First-principles data

Task: estimate the r2SCAN+rVV10 on r2SCAN geometries result for an extra iridium atom in fluorosilicate glass (SiOF) with F content of 7% (charge state 0, averaged over the lowest-energy site in each cell) (remark: not checked against measurements; the glass is a bond-switching model).
Answer: solution energy (against bulk Ir) 5.13 eV and solution energy (against a free Ir atom) -2.45 eV

Task: estimate the PBEsol on r2SCAN geometries result for a silver substitutional on titanium (Ag(Ti)) in Ti2N in P42/mnm (chemical-potential range limited by precipitation of the pure elements or by vacancies forming spontaneously, without other compounds as competing phases) (remark: not checked against measurements).
Answer: solution energy (Ti-rich, Ag from bulk Ag) 4.17 eV and solution energy (N-rich, Ag from bulk Ag) 1.97 eV

Q: What does r2SCAN give for O bound to the Pd vacancy in Pd2Si in P-62m (the lowest of the inequivalent Pd sites, O next to 2 Si, including the vacancy's formation, O taken from H2O with release of H2, removed Pd referred to the pure element) (remark: not checked against measurements; the whole cell distorts, so it may depend much on the cell's size)?
A: The solution energy (without zero-point energy) is 2.33 eV and the solution energy (with zero-point energy) is 2.11 eV.

Task: estimate the PBEsol on r2SCAN geometries result for Ag on C's site in WC in P-6m2 (rich limits set by the pure elements or spontaneous vacancies, ignoring other compounds) (remark: not checked against measurements).
Answer: solution energy (W-rich, Ag from bulk Ag) 9.53 eV and solution energy (C-rich, Ag from bulk Ag) 10.02 eV

Task: estimate the r2SCAN result for interstitial Ru in amorphous Zn2SiO4 (in charge state +1, EF = (E_VBM + E_CBM)/2, averaged over the most favourable site per cell) (remark: not checked against measurements; a learned potential made the glass).
Answer: solution energy (against bulk Ru) 2.20 eV and solution energy (against a free Ru atom) -4.07 eV

Q: What does PBEsol on r2SCAN geometries give for an additional Al atom in BPSG containing three B and two P atoms for every 14 Si atoms (in charge state +3, EF = (E_VBM + E_CBM)/2, averaged over the most favourable site per cell) (remark: not checked against measurements; the glass is a bond-switching model)?
A: The solution energy (against bulk Al) is 2.59 eV and the solution energy (against a free Al atom) is -1.22 eV.

Task: estimate the r2SCAN result for a nitrogen interstitial (N(i)) in PtAl2 in Fm-3m (most stable position, N coordination: 4 Al + 1 Pt, N precursor: NH3, by-product: H2) (remark: not checked against measurements; a lower, broken-up form of the interstitial isn't counted).
Answer: solution energy (without zero-point energy) 2.19 eV and solution energy (with zero-point energy) 1.76 eV

Q: What does HSE06 on r2SCAN geometries give for an interstitial Cd impurity in hydrogenated silicon carbonitride dielectric (amorphous SiCN:H, [H] = 39 at.%) (in charge state +1, EF = (E_VBM + E_CBM)/2, averaged over the most favourable site per cell) (remark: not checked against measurements; the glass is a bond-switching model; the glass settled further in some cells)?
A: The solution energy (against a free Cd atom) is 1.45 eV.

Task: estimate the r2SCAN+rVV10 result for one Ar atom in HfSiO4 in the amorphous state (lowest-energy interstitial site of one cell, centre 2.63 Å from the nearest pristine host atom, shortest contact with the host Ar···O 2.77 Å) (remark: not checked against measurements; a learned potential made the glass).
Answer: solution energy (from the free gas, negative if bound) 0.03 eV and zero-point correction to the solution energy 0.02 eV

Q: What does r2SCAN give for a copper substitutional on vanadium (Cu(V)) in VN in P-6m2 (chemical-potential range limited by precipitation of the pure elements or by vacancies forming spontaneously, without other compounds as competing phases) (remark: not checked against measurements)?
A: The solution energy (V-rich, Cu from bulk Cu) is 4.81 eV and the solution energy (N-rich, Cu from bulk Cu) is 2.10 eV.

Q: What does rev-vdW-DF2 on r2SCAN+rVV10 geometries give for one He atom in SiCO glass without hydrogen (carbon content 9 at.%, represented by Si42C10O64) (lowest-energy interstitial site of one cell, centre 3.03 Å from the nearest pristine host atom, shortest contact with the host He···O 3.03 Å) (remark: not checked against measurements; the glass is a bond-switching model)?
A: The solution energy (from the free gas, negative if bound) is -0.05 eV.

Q: What does r2SCAN give for gallium interstitial in hydrogenated silicon nitride glass (SiN:H), 20 at.% hydrogen (in charge state +2, EF = (E_VBM + E_CBM)/2, averaged over the most favourable site per cell) (remark: not checked against measurements; the glass is a bond-switching model; charge or spin leaves the guest in some cells; the guest binds to a flaw of the glass in some cells)?
A: The solution energy (against bulk Ga) is 3.31 eV and the solution energy (against a free Ga atom) is 0.47 eV.